First-principles data

At the GGA-PBEsol level, HfNbTi2C4 in P2/m (remark: without LO-TO splitting) shows a highest-frequency Γ mode without LO–TO splitting of 728 cm^-1.